Computed values

| Formula | Symmetry | System | Functional | Remark | Result |
|---|---|---|---|---|---|
| monoclinic hafnia | - | O_i-Nb_Hf pair, charge 0, spin 1/2, about C1 symmetry, nucleus: O with 2 O at 2.03 to 2.28 Å and 3 Hf at 2.11 to 2.35 Å, part of the defect and with the most spin | DD-PBE0 on HSE06 geometries | this charge is never the stable one | isotropic part of the ¹⁷O hyperfine tensor -54.4 MHz; ¹⁷O anisotropic HFCC A_aniso (A∥ = A_iso + 2A_aniso) -95.3 MHz; oxygen-17 quadrupole coupling constant (QCC) -8.48 MHz; net unpaired spin inside the atomic Voronoi polyhedron 0.585 electrons |
| monoclinic zirconium dioxide | P21/c, no. 14 | Pd_Zr, charge -3, spin 1/2, about C1 symmetry, nucleus: O with 3 Zr at 2.06 to 2.20 Å and 1 Pd at 2.12 Å, 2.12 Å from the atom with the most spin | DD-PBE0 on HSE06 geometries | - | isotropic part of the ¹⁷O hyperfine tensor -34.7 MHz; ¹⁷O anisotropic HFCC A_aniso (A∥ = A_iso + 2A_aniso) -5.87 MHz; oxygen-17 quadrupole coupling constant (QCC) -1.09 MHz; net unpaired spin inside the atomic Voronoi polyhedron 0.036 electrons |
| α-aluminum oxide | - | Tc_Al, charge +2, spin 1, about C1 symmetry, nucleus: O with 1 Tc at 1.85 Å and 3 Al at 1.90 to 2.12 Å, 1.85 Å from the atom with the most spin | DD-PBE0 on HSE06 geometries | - | isotropic part of the ¹⁷O hyperfine tensor -0.29 MHz; ¹⁷O anisotropic HFCC A_aniso (A∥ = A_iso + 2A_aniso) -7.16 MHz; oxygen-17 quadrupole coupling constant (QCC) -2.66 MHz; net unpaired spin inside the atomic Voronoi polyhedron 0.053 electrons |
| cubic yttria | - | N_O-F_O pair, charge -1, spin 1/2, about C1 symmetry, nucleus: O with 4 Y at 2.21 to 2.30 Å, 4.56 Å from the atom with the most spin | DD-PBE0 on HSE06 geometries | this charge is never the stable one | isotropic part of the ¹⁷O hyperfine tensor -16.2 MHz; ¹⁷O anisotropic HFCC A_aniso (A∥ = A_iso + 2A_aniso) -3.61 MHz; net unpaired spin inside the atomic Voronoi polyhedron 0.069 electrons |